DFT results

TiAl3-type InPd<sub>3</sub> [I4/mmm, #139], uniaxial [110] strain of +1.5% | r2SCAN | calculated E<sub>gap</sub> 0.00 eV
HfCoZn [Cmcm] | WC | density of electronic states g(E) within roughly 0.2 eV on either side of the Fermi level 0.539 states/eV per atom
orthorhombic ZrTaSi [Fmmm, #69] | r2SCAN+SOC | formation energy -0.71 eV/atom
tetragonal Mg6LaSc [P4/mmm] | TPSS | atomic volume 24.3 A^3/atom
cubic Al<sub>2</sub>PtNi [Fm-3m, #225] | HSE06 | atomic volume 13.2 A^3/atom
CdI2-type VI2 [P-3m1] | DD-RSH-CAM | calculated E<sub>gap</sub> 4.91 eV
tetragonal Zn<sub>2</sub>LaBaSr<sub>8</sub> [I4/mmm, #139] | HSE06 | density of electronic states g(E) within roughly 0.4 eV on either side of the Fermi level 1.133 states/eV per atom | highest Γ-point phonon frequency of the simulation cell 110.5 1/cm | mixing energy relative to Sr<sub>4</sub>LaZn and Sr<sub>4</sub>BaZn in the P4/mmm structure 20.88 meV atom⁻¹
cubic ZnBa<sub>2</sub>SbO<sub>6</sub> [Fm-3m, #225] | PBEsol | frequency of the lowest Γ-point optical mode (negative values denote imaginary frequencies) 114.7 1/cm